Crystal; Space group; System; Functional; Remark; Result
BaSr2SbN; P63/mmc; (11-23) surface; r²SCAN; may be polar; surface energy 0.75 J/m2
TiNb3V7Mo; P3m1; -; r2SCAN with the coupling to phonons; -; Sommerfeld coefficient γ in r2SCAN, with any correction for spin-orbit coupling 35.56 mJ/(mol K²)
K2Cd6Te7; P4_2nm; -; r²SCAN; -; electronic permittivity 6.39
Sn4As; R-3m; -; optB86b-vdW; -; formation energy -0.01 eV/atom
Y2ZrBeB5; P-6m2; spin-orbit: if heavy; r²SCAN; -; "logarithmic mean energy of the phonons that couple 36.5 meV; London penetration depth without defects in r2SCAN, with any correction for spin-orbit coupling 51 nm; coherence length without defects in r2SCAN, with any correction for spin-orbit coupling 166 nm; spread of the superconducting gap over the Fermi surface in r2SCAN, with any correction for spin-orbit coupling 120 %; product of λ and the phonons' mean square energy in r2SCAN, with any correction for spin-orbit coupling 1107 meV²"
CuGaSb2; Pca2_1; -; r2SCAN+rVV10; -; "shear modulus 34 GPa; Young's modulus 86 GPa"
YAlTeO6; P312; temperature: 300; r²SCAN; -; lattice thermal conductivity along c at 300 K by the Boltzmann equation in r2SCAN 10.96 W/(m K)
Li3Ti4O8; P-4m2; -; PBEsol; -; volume 9.1 Å³/atom
ZnSc4N3; P6_3/mmc; (0001) surface plane; r²SCAN; -; surface energy 1.32 J/m2
FeCo7; Fm-3m; -; r²SCAN; -; formation energy -0.01 eV/atom
MgCd2ZnSb4; P2_1; -; HSE06; -; calculated band gap 0.70 eV
TlPbF3; R3m; -; HSE06; -; calculated band gap 4.39 eV